First-principles data

| Crystal | Space group | Case | Method | Remark | Result |
|---|---|---|---|---|---|
| indium zinc oxide (amorphous, 1 In per 3 Zn) | - | O atom (bonded to 4 Zn; 3.08 Å from the defect) at interstitial H (charge +1; as a hydroxyl; nearest metals Zn at 2.4 Å, Zn at 2.5 Å, In at 2.6 Å, In at 2.9 Å and Zn at 2.9 Å) | DFT-r2SCAN | such values missed their lab check; a learned potential made the glass; includes a lasting rearrangement of the glass; the sign means little, as η is near 1 | quadrupole coupling C_Q of ¹⁷O 1.51 MHz; field-gradient asymmetry η 0.94 |
| (2×1)-reconstructed Si(100) carrying one F on every dimer atom | - | etch step (*Si)SiF3 + Br(g) → *Si• + SiBrF3(g) (Br• breaking the last Si-Si back bond; once the site has reacted with 2 F2), 1.18 nm² cell | HSE06-D3(BJ)//r2SCAN+rVV10 with a ωB97M-V cluster correction | r2SCAN+rVV10 missed its lab check on barriers; a barrierless path may exist; its electronic state is in doubt; semilocal DFT tends to lower or remove radicals' barriers; without the halogen atom's spin-orbit coupling | transition-state energy (relative to the separated reactants) 0.45 eV |
| MoN | Pnma | Br migration by the interstitial mechanism, at rest Br takes a site of N and pushes that atom out | r2SCAN+rVV10 on rescaled r2SCAN geometries | not checked against measurements; the small cell strains the interstitial, raising its energy; the small cell strains the saddle, raising its energy; the barrier along one axis is at rougher settings; one hop wasn't confirmed by a DFT saddle, so a barrier may be higher; a lower path may have been missed | migration barrier for diffusion along [010] (without zero-point energy) 4.90 eV; migration barrier for diffusion along [010] (with zero-point energy from r2SCAN) 4.88 eV |
| substitutional Hf at a lattice site 1.7 Å below the ferromagnetic Ni(100) surface | - | - | rev-vdW-DF2 | - | height of Hf above the clean surface's top atoms -1.57 Å; displacement of Hf from the lattice site 0.12 Å; distance from Hf to the nearest Ni 2.51 Å; Bader charge of Hf 1.39 e; change in the slab's magnetic moment -3.7 μB; largest displacement of a host atom 0.19 Å |
| C | Fd-3m | substitutional Sn atom paired with a substitutional Mg atom, charge -1, spin 1/2, about C1 symmetry, nucleus: C with 4 C at 1.45 to 1.55 Å, 4.37 Å from the atom with the most spin | PBEsol on HSE06 geometries | - | isotropic ¹³C hyperfine coupling a 19.6 MHz; axial ¹³C hyperfine coupling b (A∥ = a + 2b) 1.18 MHz; net spin on the atom (in its Voronoi cell) 0.015 electrons |
| bare rutile GeO2(110) | - | ordered monolayer of the thiol C18H38S (R-SH → RS* + H*, R = octadecyl, H* on a surface anion), 2.8 molecules per nm², 1 per cell | r2SCAN+rVV10 on rev-vdW-DF2 geometries | not checked against measurements; sensitive to the slab's thickness | reaction energy per molecule (from the uncoated surface and the gas, negative if favourable) -3.13 eV |
| an O vacancy with added 2 H near the interface of amorphous ZrO2 on amorphous SiO2 | - | 1.2 Å into the amorphous ZrO2 from interface 1 | TASK | one site in one model; shallow levels aren't counted; the passivant doesn't stay bonded at the defect; the defect moves or rebonds away from this site; a nearby site is lower; a lower state of another sort isn't counted | stable charge with the Fermi level at the VBM of amorphous ZrO2 4 e; stable charge with the Fermi level at the CBM of amorphous ZrO2 0.00 e |
| indium gallium oxide (amorphous, 3 In per 1 Ga) | - | In atom (bonded to 5 O; 3.88 Å from the defect) at interstitial H (charge -1; as a hydroxyl; nearest metals Ga at 2.4 Å, In at 2.4 Å, In at 2.5 Å, In at 2.7 Å and In at 3.5 Å) | DFT-r2SCAN | not checked against measurements; a learned potential made the glass; metals trap two of the electrons, and in HSE06 such forms are almost never as stable as charge +1; includes a lasting rearrangement of the glass; without the cell's charged background, about 0.2 eV higher per unit of positive charge; with the core hole its sign may differ | initial-state In 1s binding-energy shift (relative to its element's mean in the defect-free film) 0.32 eV; initial-state In 1s binding-energy shift (relative to the same atom without the defect) 0.17 eV |
| indium gallium oxide (amorphous, 2 In per 1 Ga) | - | O atom (bonded to 3 In; 3.83 Å from the defect) at interstitial H (charge -1; as H on metal; nearest metals Ga at 1.6 Å, In at 2.1 Å, In at 2.6 Å, In at 3.2 Å and In at 3.5 Å) | DFT-r2SCAN | not checked against measurements; a learned potential made the glass; usually not the lowest form at this charge; without the cell's charged background, about 0.2 eV higher per unit of positive charge; with the core hole its sign may differ | initial-state O 1s binding-energy shift (relative to its element's mean in the defect-free film) 0.04 eV; initial-state O 1s binding-energy shift (relative to the same atom without the defect) -0.14 eV |
| Mo(110) with one threefold-site O atom per two top-layer Mo atoms (2×1 periodicity) | - | surface Mo atom (bonded to 2 O and 10 Mo, and to O of the adsorbate; 1.1 Å below the adsorbate-free surface's top heavy atom) beside reacted dicobalt hexacarbonyl tert-butylacetylene (rearranged), coverage 0.55 per nm² | PBEsol ΔSCF on r2SCAN+rVV10 geometries | its lab check passed, but had no case like this; other products may be lower | core-level Mo 3d5/2 binding energy (from the Fermi level, calibrated to one measured line) 228.36 eV; core-level Mo 3d5/2 binding-energy shift (relative to the substrate's own line) 0.46 eV |
| aqueous cleavage of the Si-P bond of SiH2(OH)-PH2 (a cluster model of phosphorus-doped silicon) by OH⁻ with N(CH3)4⁺ | - | 3 further explicit waters, etchant at 1 mol/L, its parts already together, associative path | r2SCAN-D4/SMD//B3LYP-D4 | this method missed its lab check | Gibbs energy of the reactant complex relative to the separated reactants (25 °C) -22.6 kJ/mol; Gibbs energy of the first transition state relative to the separated reactants (Si-O forms and H transfer, 25 °C) 32.8 kJ/mol; Gibbs energy of the first intermediate relative to the separated reactants (adduct, 25 °C) -1.6 kJ/mol; Gibbs energy of the second intermediate relative to the separated reactants (with the bond broken and a new group on the center, 25 °C) -30.9 kJ/mol; Gibbs energy of the third transition state relative to the separated reactants (H transfer, 25 °C) -35.2 kJ/mol; Gibbs energy of the product complex relative to the separated reactants (25 °C) -81.2 kJ/mol |
| Si-doped GaAlAs2 (P-4m2, 6.25% of Ga sites substituted, 6.8×10²⁰ cm⁻³) | - | ordered alloy, periodic array of neutral dopants, at the undoped r2SCAN lattice, no spin-orbit coupling | DFT-r2SCAN | the same calculation in HSE06 missed its lab check | calculated change in the band gap (undoped host with as many electrons in jellium) -0.003 eV |
| the aqueous cleavage of the Sn-O bond of SnF3-OSi(OH)3 (a cluster model of a silicate of Sn) by F⁻ | - | 3 further explicit waters, etchant at 1 mol/L, a path on which the metal first binds the new group | r2SCAN-D4/SMD//B3LYP-D4 | this method missed its lab check; rough, as its top isn't a saddle; the metal has fewer neighbors than in many solids, so may react far more easily than its film; the metal may hold too few waters; ωB97M-V's barriers on metals are below measured ones; forms with a further bridge, which can be much lower, were left out | Gibbs energy barrier at 25 °C (largest rise from the reactants or any minimum reached first) 69.0 kJ/mol; log10 of the Eyring rate per bond in s⁻¹ (25 °C, 1 mol/L of etchant) 0.7 |
| α-GaN | - | Rh on the Ga site, charge 0, spin 1, about C3v symmetry, nucleus: Ga with 4 N at 1.92 to 1.95 Å, 3.22 Å from the atom with the most spin, mean of 6 alike | DD-PBE0 on HSE06 geometries | the isotropic part lacks core polarization | isotropic ⁶⁹Ga hyperfine coupling a 5.10 MHz; axial ⁶⁹Ga hyperfine coupling b (A∥ = a + 2b) -1.17 MHz |
| wurtzite ZnO | P63mc | N on O's site next to a vacancy of Zn, net spin 2 μB at charge -1 and 1 μB at charge -2 | DFT-r2SCAN | one charge is never the lowest (negative U); such energies were too low in their lab check | vertical emission energy if radiative (electron capture at charge -1) 0.14 eV; vertical photoionization energy (electron release from charge -2) 0.85 eV; vertical emission energy if radiative (hole capture at charge -2) 0.41 eV; vertical photoionization energy (hole release from charge -1) 1.12 eV |
| Ru | P63/mmc | randomly placed Ge atoms on Ru sites, 3.1 per 100 lattice sites | r2SCAN on PBEsol geometries | - | rough share of the projected density of states at the Fermi level (on Ru) 100 %; rough share of the projected density of states at the Fermi level (on Ge) 0.0 % |
| bilayer of GaSe-type GaInSe2 (Se-In-Ga-Se from the bottom) on GaSe-type GaInSe2 (Se-Ga-In-Se from the bottom) in AbbA BaaB stacking | - | sites lettered from the bottom, anions in capitals | optB86b-vdW | not checked against measurements | valence band maximum relative to the vacuum above -5.658 eV; conduction band minimum relative to the vacuum above -4.608 eV |
| ZrO2 in the tetragonal P42/nmc structure with La replacing 12.5% of the cations, charge-balanced by vacancies on 3.12% of the O sites | - | clamped to the polar phase's (111) plane at +2% biaxial strain, in its own lowest orientation, one quasi-random Zr28La4O62 cell | DFT (LDA) | not checked against measurements; the tetragonal cell is distorted, and is tetragonal only on average | calculated band gap (counting any defect levels) 3.84 eV |
| protonolysis reaction SiH2I2(g) + CH3CH(CH3)OH(g) → SiH2IOCH(CH3)2(g) + HI(g) | - | - | ωB97X-D3(BJ) | - | reaction entropy at 298 K and 1 bar -23.3 J/(mol K); zero-point contribution to the reaction enthalpy -11.0 kJ/mol |
| 6L WSe2 with layer sequence AbA–BcB–AbA–CaC–AbA–BcB (bottom to top) | - | sites lettered from the bottom, anions in capitals | r2SCAN+rVV10 | - | lattice constant (fixed at the lone layer's) 3.303 Å; electrostatic potential step (vacuum above minus below) -47.4 mV; out-of-plane 2D polarization (positive upward) -0.420 pC/m |
| cleavage of the Si-N bond in Si(NHSiH3)2(OH)-NHSiH3 (Si3N4 cluster model) by aqueous F⁻ in the presence of NH4⁺ | - | 3 further explicit waters, etchant at 1 mol/L, its parts already together, associative path | LC-ωPBE-D3(BJ)/SMD//B3LYP-D4 | this method missed its lab check; the change with temperature is unreliable; ωB97M-V's Si-N barriers are far below those from measured etch rates | log10 of the Eyring rate per bond in s⁻¹ (80 °C, 1 mol/L of preassociated etchant) 3.8 |
| monoclinic HfO2 | - | Sc on the Hf site paired with N on the O site, charge +1, spin 1/2, on the O site with 3 Hf at a mean 2.08 Å, about C1 symmetry, nucleus: Sc with 6 O at 2.05 to 2.26 Å and 1 N at 2.13 Å, part of the defect, 2.13 Å from the atom with the most spin | PBEsol on HSE06 geometries | not checked against measurements | quadrupole coupling eQVzz/h of ⁴⁵Sc 21.7 MHz |
| indium gallium oxide (amorphous, 1 In per 1 Ga) | - | Ga atom (bonded to 4 O; 2.93 Å from the defect) at an O vacancy (charge +2; the missing O was bonded to 1 In and 2 Ga; nearest metals Ga at 1.8 Å, In at 1.9 Å, Ga at 2.9 Å, Ga at 3.2 Å and In at 3.7 Å) | HSE06 on r2SCAN geometries | such values missed their lab check; a learned potential made the glass | quadrupole coupling C_Q of ⁷¹Ga -14.0 MHz |
| cubic Y2O3 | Ia-3 | interstitial O next to interstitial O, charge -1, spin 1/2, about C1 symmetry, nucleus: O with 4 Y at 2.22 to 2.29 Å, 2.78 Å from the atom with the most spin | DFT-HSE06 | this charge is never the stable one | isotropic ¹⁷O hyperfine coupling a -5.16 MHz; axial ¹⁷O hyperfine coupling b (A∥ = a + 2b) -4.87 MHz; quadrupole coupling eQVzz/h of ¹⁷O -0.76 MHz; field-gradient asymmetry η 0.73; net spin on the atom (in its Voronoi cell) 0.027 electrons; net s spin on the atom (in its PAW sphere) 0.001 electrons |